DFT results

AlSb (aluminum antimonide) (space group F$\bar{4}$3m), interstitial Cu at the core of the 30° Shockley partial dislocation with Al core atoms, Burgers vector 1/6⟨112⟩, line along ⟨110⟩, glide plane (111), core structure: glide set, with its core atoms paired along the line, one defect per 17.5 Å of line
functional: r²SCAN
remark: not checked against measurements
+1/-1 charge-state transition energy in the bulk crystal, away from the dislocation, referenced to the bulk valence band edge: 1.04 eV

SiC (space group F-43m), Cu on Si's site at the C core of the 90° Shockley partial, Burgers vector 1/6⟨112⟩, line along ⟨110⟩, glide plane (111), core structure: glide set, with the double-period reconstruction, one defect per 12.3 Å of line
functional: r²SCAN
remark: not checked against measurements
Fermi level above the bulk VBM at which the defect at the core changes between charge states 0 and -1: 0.94 eV
+1/0 charge-state transition energy in the bulk crystal, away from the dislocation, referenced to the bulk valence band edge: 0.08 eV
0/-1 charge-state transition energy in the bulk crystal, away from the dislocation, referenced to the bulk valence band edge: 1.10 eV
-1/-2 charge-state transition energy in the bulk crystal, away from the dislocation, referenced to the bulk valence band edge: 1.68 eV

GaN (space group P63mc), interstitial Mg at the threading edge (a-type) dislocation, Burgers vector 1/3⟨11-20⟩, line along [0001], glide plane (1-100), core structure: 8 ring, one defect per 10.4 Å of line
functional: r²SCAN
remark: not checked against measurements
Fermi level above the bulk VBM at which the defect at the core changes between charge states +2 and +1: 1.00 eV
Fermi level above the bulk VBM at which the defect at the core changes between charge states +1 and 0: 1.08 eV

Si (space group Fd-3m), interstitial Be at the Frank partial of interstitial type, Burgers vector 1/3⟨111⟩, line along ⟨110⟩, fault plane (111), core structure: 5/7 ring, with every atom fourfold, one defect per 15.4 Å of line
functional: r²SCAN
remark: not checked against measurements
+2/+1 charge-state transition energy in the bulk crystal, away from the dislocation, referenced to the bulk valence band edge: 0.14 eV
+1/0 charge-state transition energy in the bulk crystal, away from the dislocation, referenced to the bulk valence band edge: 0.55 eV